Calculated properties

crystal, space group, case, method, remark, result
polar o-ZrO₂ with 3.12% of the cations replaced by Sr and 1.56% of the O sites left vacant as compensation, -, "Zr₃₁SrO₆₃ SQS (one configuration), (001) film strained biaxially by -3%, collective polarization reversal with role reversal of polar and spacer layers", LDA, not checked against measurements, polarization switching barrier 46.0 meV per formula unit; E_reversed − E_initial (dopants fixed in place) 30.1 meV per formula unit; spontaneous polarization Ps (half the switched charge along c) 58.7 μC/cm2
reaction Ti(CH3CH(CH3)O)3(NH3)* → Ti(CH3CH(CH3)OH)(CH3CH(CH3)O)2(NH2)* on N/Ti-terminated TiN(100), -, -, rev-vdW-DF2, this method missed its lab check, transition-state energy relative to the adsorbed reactant 0.87 eV
zinc-blende SiGe, F-43m, "Ga on Si's site next to P on Ge's site, an ordered alloy, in its lowest form at each charge", DD-r2SCAN, not checked against measurements, "defect relaxation volume for q = 0 -2.5 Å^3; formation energy sensitivity to equibiaxial tensile strain in the (001) plane for the defect with charge 0, ∂E_form/∂ε 18 meV/%; strain derivative of the defect formation energy for uniaxial stress along [110] (tensile strain positive), charge state 0, minimum over defect orientations 8 meV/%; strain derivative of the defect formation energy for uniaxial stress along [110] (tensile strain positive), charge state 0, maximum over defect orientations 9 meV/%"
SiHF₃(ads) on NiSi(111) with Ni/Si termination, -, -, rev-vdW-DF2, this method missed its lab check on binding energies, "adsorption Gibbs free energy ΔG_ads(T, p) at T = 200 °C and p = 10 Pa, harmonic approximation 0.86 eV; adsorption Gibbs free energy ΔG_ads(T, p) at T = 300 °C and p = 10 Pa, harmonic approximation 1.07 eV; adsorption Gibbs free energy ΔG_ads(T, p) at T = 400 °C and p = 10 Pa, harmonic approximation 1.28 eV"